When Pd on Si's site in β-Si3N4 [P63/m] (charge +1, spin 1/2, about Cs symmetry, nucleus: Pd with 4 N at 1.83 to 1.98 Å, part of the defect and with the most spin) is calculated with HSE06 (remark: transition-metal guests' couplings missed their lab check; the orbital term is left out, and may be large), the axial ¹⁰⁵Pd hyperfine coupling b (A∥ = a + 2b) is 18.8 MHz.
We ran HSE06 on Pd on Si's site in 4H-SiC [P63mc] (4H polytype, charge 0, spin 1, on the hexagonal site of Si, about Cs symmetry, nucleus: Pd with 4 C at 2.03 to 2.10 Å, part of the defect and with the most spin) (remark: transition-metal guests' couplings missed their lab check; the ground state is unsure; the orbital term is left out, and may be large) and found that its axial ¹⁰⁵Pd hyperfine coupling b (A∥ = a + 2b) is 13.7 MHz.